DFT results

Crystal & Space group & System & Theory & γ_surf [J/m²] \\
\hline
CsSc4Ir2Sn2 & P4/mmm & (001) surface & r²SCAN & 0.3 \\
tetragonal LiGaO₂ (lithium metagallate) & I4₁/amd & (100) surface plane & r²SCAN & 0.8 \\
TaP & I41md & (001) surface & r²SCAN & 2.6 \\
orthorhombic ordered Ta₀.₅Nb₀.₅B(113) surface & Amm2 & - & r²SCAN & 3.5 \\
tetragonal ordered TiOs₂Sn₀.₅Si₀.₅(100) surface & P4/mmm & - & r²SCAN & 2.5 \\
Re3Pt4 & P63/m & (21-30) surface & r²SCAN & 2.4 \\
beta-sodium metagallate(100) surface & - & - & r2SCAN+rVV10 & 1.2 \\
wurtzite-stannite Cu₂HgSiS₄(110) surface & - & - & r²SCAN & 0.3 \\